Simulation summary

IrBiLi2O6 [R3] by DFT (r2SCAN) -> number of 6s electrons per bismuth atom in filled states 1.3, Bi 6s-band center vs. VBM (occupied states) -9.20 eV, number of 6p electrons per bismuth atom in filled states 1.2, Bi 6p-band center vs. VBM (occupied states) -5.20 eV, number of 5d electrons per iridium atom in filled states 6.1, Ir 5d-band center vs. VBM (occupied states) -5.03 eV
SnHgTeO6 [P-31c] by DFT (r2SCAN) -> number of 5d electrons per mercury atom in filled states 9.9, Hg 5d-band center vs. VBM (occupied states) -4.30 eV, number of 5s electrons per tin atom in filled states 0.6, Sn 5s-band center vs. VBM (occupied states) -6.51 eV, number of 5p electrons per tin atom in filled states 0.9, Sn 5p-band center vs. VBM (occupied states) -3.96 eV
AuPd3Sc4 [R-3m] by DFT (r2SCAN) -> number of 3d electrons per scandium atom in filled states 1.8, band center ε_3d − E_F of occupied Sc states -2.40 eV, number of 4d electrons per palladium atom in filled states 9.3, band center ε_4d − E_F of occupied Pd states -3.63 eV, number of 5d electrons per gold atom in filled states 9.6, band center ε_5d − E_F of occupied Au states -5.49 eV
CeTeCl [Pnma] by r2SCAN+rVV10 -> number of 5d electrons per cerium atom in filled states 1.7, number of 4f electrons per cerium atom in filled states 1.2, Ce 4f-band center vs. VBM (occupied states) -0.21 eV, number of 5s electrons per tellurium atom in filled states 1.7, Te 5s-band center vs. VBM (occupied states) -10.38 eV, number of 5p electrons per tellurium atom in filled states 4.5
Pd6PtZn [Fm-3m] by DFT (r2SCAN) -> number of 4d electrons per palladium atom in filled states 9.3, band center ε_4d − E_F of occupied Pd states -2.65 eV, number of 5d electrons per platinum atom in filled states 8.9, band center ε_5d − E_F of occupied Pt states -3.13 eV, number of 3d electrons per zinc atom in filled states 10, band center ε_3d − E_F of occupied Zn states -7.00 eV
AgGeF5 [C2/c] by DFT (r2SCAN) -> number of 2p electrons per fluorine atom in filled states 5.6, F 2p-band center vs. VBM (occupied states) -4.33 eV
Pt2Ni8Sb [C2/m] by DFT (r2SCAN) -> number of 5p electrons per antimony atom in filled states 3.6, band center ε_5p − E_F of occupied Sb states -5.41 eV
Zr3Hf3ScN8 [R-3m] by DFT (r2SCAN) -> number of 2p electrons per nitrogen atom in filled states 4.1, band center ε_2p − E_F of occupied N states -4.30 eV